| crystal | symmetry | system | method | remark | effective mass of electrons [m_0] |
|---|---|---|---|---|---|
| CaCs₂S₄Zn₂ | C2/m | -1% [010] uniaxial strain | r2SCAN+D3(BJ)-ATM | - | 0.32 |
| C9H9NO2 | P-1 | +1.2% biaxial strain in the (001) plane | r2SCAN+D3(BJ) | doubtful | 1.51 |
| PtS₄Ti | P2/m | - | rev-vdW-DF2 | doubtful | 0.46 |
| Ga₂STe₂ | Imm2 | - | HSEsol | doubtful | 0.30 |
| C₅H₁₃N₃O₃ | P1̄ | - | r2SCAN+rVV10 | doubtful | 6.49 |
| GeO₄Sr₂ | Fddd | uniaxially strained by +1.6% along [100], zero transverse strain | r2SCAN meta-GGA | - | 0.40 |
| Mg₄SSe₄Zn | P1 | -3% [001] uniaxial strain | HSE06 hybrid DFT | - | 0.20 |
| ClCsO₂ | Cmcm | (100) in-plane biaxial strain of +3% | r2SCAN meta-GGA | - | 0.84 |
| Cd₂InO₆Sb | R3 | +2.25% [0001] uniaxial strain | r2SCAN meta-GGA | - | 0.19 |
| C₁₈H₁₂N₄ | P1̄ | at 2 gigapascals | PBEsol+D3(BJ) | - | 0.89 |
| SSe₂ | P2₁ | at 4 gigapascals | HSE06+D3 | doubtful | 0.31 |
| CaTaNO2 | P4mm | - | HSE06 hybrid DFT | - | 0.59 |
| CsF₅FrMn | Pmmm | at the lattice parameters of FrRbMnF₅ | r2SCAN+rVV10 | doubtful | 7.01 |
| GaInMgTe₄ | I4̄ | - | r2SCAN meta-GGA | - | 0.44 |
| B₂CaF₂O₃ | P31m | - | EV93 | doubtful | 3.78 |
| A-type Y2O3 | P-3m1 | -2.4% uniaxial strain along [1-100] | r2SCAN meta-GGA | - | 0.80 |
| CrO₁₂W₃ | Cm | at 20 gigapascals | DFT (PBEsol) | doubtful | 0.90 |
| Ga₂O₇Si₂ | C2/m | -1.2% [001] uniaxial strain | TASK | - | 0.45 |
| AgAlCd₂S₄ | Aem2 | - | mTASK | - | 0.27 |
| CH₇F₅N₆O₂S | P1̄ | at 2 gigapascals | rVV10 | - | 3.35 |
| ordered W₀.₅Mo₀.₅Te₂ | Cmm2 | - | rMS-RPBEl | doubtful | 0.59 |
| HfZr2Pt4Sb4 | I-42m | - | r2SCAN meta-GGA | - | 0.29 |
| P₆PtSr | C2/m | - | sX-LDA | - | 0.39 |
| HfSn2Se6 | C2/m | - | r2SCAN+rVV10 | - | 0.89 |